Calculated properties

When the previously adsorbate-free (110) face of rutile-structure TiO2 loaded with 2.6 HBr per square nanometer (periodic surface cell, 1.15 nm² in area) is calculated with r2SCAN+rVV10 (remark: from a provisional projection; sensitive to the slab's thickness), the mean ICOHP of the intact back bonds to O before the modification (surface Ti bonded to 1 Br of the added atoms) is -4.71 eV and the mean ICOHP of the intact back bonds to O after the modification (surface Ti bonded to 1 Br of the added atoms) is -3.93 eV.

We ran r2SCAN+rVV10 on α-cristobalite SiO2(101) with 4.9 single silanols per nm², after replacing 3.7 OH per nm² by F (1.63 nm² cell) (remark: from a provisional projection) and found that its mean ICOHP of the intact back bonds to O before the modification (surface Si bonded to 1 F of the added atoms) is -8.98 eV and its mean ICOHP of the intact back bonds to O after the modification (surface Si bonded to 1 F of the added atoms) is -9.11 eV.

We ran r2SCAN+rVV10 on hydroxylated α-Al2O3(0001), with 15.3 bridging OH per nm², after replacing 10.2 OH per nm² by F (1.37 nm² cell) (remark: from a provisional projection) and found that its mean ICOHP of the intact back bonds to O before the modification (surface Al bonded to 2 F of the added atoms) is -4.74 eV and its mean ICOHP of the intact back bonds to O after the modification (surface Al bonded to 2 F of the added atoms) is -4.84 eV.

When initially bare amorphous InGaZnO4, after replacing 6.0 O per nm² by S (1.16 nm² cell) is calculated with r2SCAN+rVV10 (remark: a rebuilt layer, which a real surface needn't reach; from a provisional projection; one patch of a glass that a learned potential made), the mean ICOHP of the intact back bonds to O before the modification (surface Zn bonded to 1 S of the added atoms) is -1.67 eV and the mean ICOHP of the intact back bonds to O after the modification (surface Zn bonded to 1 S of the added atoms) is -1.86 eV.

We ran r2SCAN+rVV10 on initially bare amorphous HfO2, after replacing 5.0 O per nm² by 2 Cl each (1.20 nm² cell) (remark: a rebuilt layer, which a real surface needn't reach; from a provisional projection; one patch of a glass that a learned potential made) and found that its mean ICOHP of the intact back bonds to O before the modification (surface Hf bonded to 1 Cl of the added atoms) is -4.09 eV and its mean ICOHP of the intact back bonds to O after the modification (surface Hf bonded to 1 Cl of the added atoms) is -4.58 eV.

When (10-10)-oriented wurtzite ZnO with 1.5 HBr/nm² adsorbed on a previously adsorbate-free surface (periodic surface cell, 1.34 nm² in area) is calculated with r2SCAN+rVV10 (remark: from a provisional projection), the mean ICOHP of the intact back bonds to O before the modification (surface Zn bonded to 1 Br of the added atoms) is -2.41 eV and the mean ICOHP of the intact back bonds to O after the modification (surface Zn bonded to 1 Br of the added atoms) is -1.96 eV.

When hydroxylated β-Ga2O3(010) (5.8 terminal and 5.8 bridging OH/nm²) after adsorption of 5.8 HCl/nm² (periodic surface cell, 1.37 nm² in area) is calculated with r2SCAN+rVV10 (remark: a rebuilt layer, which a real surface needn't reach; from a provisional projection), the mean ICOHP of the intact back bonds to O before the modification (surface Ga bonded to 1 Cl of the added atoms) is -4.82 eV and the mean ICOHP of the intact back bonds to O after the modification (surface Ga bonded to 1 Cl of the added atoms) is -4.55 eV.

When the initially bare MgO(100) surface at HBr coverage of 5.7 nm⁻² (periodic surface cell, 1.41 nm² in area) is calculated with r2SCAN+rVV10 (remark: a rebuilt layer, which a real surface needn't reach; from a provisional projection), the mean ICOHP of the intact back bonds to O before the modification (surface Mg bonded to 1 Br of the added atoms) is -1.37 eV and the mean ICOHP of the intact back bonds to O after the modification (surface Mg bonded to 1 Br of the added atoms) is -1.28 eV.

When the hydroxylated bixbyite Y2O3(111) surface bearing 3.1 bridging OH/nm², after 3.1 OH/nm² were substituted by Cl (periodic surface cell, 1.94 nm² in area) is calculated with r2SCAN+rVV10 (remark: from a provisional projection), the mean ICOHP of the intact back bonds to O before the modification (surface Y bonded to 1 Cl of the added atoms) is -3.65 eV and the mean ICOHP of the intact back bonds to O after the modification (surface Y bonded to 1 Cl of the added atoms) is -3.70 eV.